Task: estimate the PBEsol result for cubic Sr4In6O12Te in I-43m, cubic (remark: doubtful).
Answer: low-frequency dielectric constant 10

Task: estimate the PBEsol result for monoclinic LaCO in C2/m, monoclinic.
Answer: low-frequency dielectric constant 14

Task: estimate the PBEsol result for CsSiS3 in P-1 (+0.75% uniaxial strain along [100]).
Answer: low-frequency dielectric constant 9

Task: estimate the r²SCAN result for tetragonal MgSe in P42/mnm, tetragonal (+0.8% equibiaxial strain in (100)).
Answer: low-frequency dielectric constant 7

Q: What does r²SCAN give for trigonal BaTa2O6 in P-31m, trigonal ((11-20) in-plane biaxial strain of +3%, no out-of-plane cell relaxation)?
A: The low-frequency dielectric constant is 19.
In the lab, BaTa2O6 (phase not stated) shows a static permittivity of 22 (film, sputtered).

Task: estimate the r²SCAN result for Cs2WO2S2 in C2/c.
Answer: low-frequency dielectric constant 6

Q: What does PBEsol give for triclinic Na2TlBiI4Br2 in P1, triclinic?
A: The low-frequency dielectric constant is 13.

Task: estimate the PBEsol result for rhombohedral Y2ScAlS6 in R3, rhombohedral.
Answer: low-frequency dielectric constant 19

Task: estimate the PBEsol result for orthorhombic Ba2La2Cu2S4TeSe in Amm2, orthorhombic (remark: doubtful).
Answer: low-frequency dielectric constant 15

Task: estimate the r²SCAN+D4 result for orthorhombic Li5NBr2 in Immm, orthorhombic.
Answer: low-frequency dielectric constant 7

Task: estimate the PBEsol result for rhombohedral SrMgNH in R3m, rhombohedral.
Answer: low-frequency dielectric constant 18

Q: What does PBEsol give for trigonal NaLiNb2S4 in P-3m1, trigonal?
A: The low-frequency dielectric constant is 14.